First-principles data

| Crystal | Case | Functional | Remark | Harm. freq. [1/cm] |
|---|---|---|---|---|
| pristine Al(111) slab | band of the torsion of CH3 bonded to C (mixed with the rock of CH3 bonded to C; one mode per cell) at the reacting site after the step Ru(dmbd)(CO)3 → Ru(dmbd)(CO)2* + CO* (dmbd = 2,3-dimethylbutadiene), cell area 1.1 nm² | rev-vdW-DF2 | such values missed their lab check in r2SCAN+rVV10; the product may have lower forms | 318 |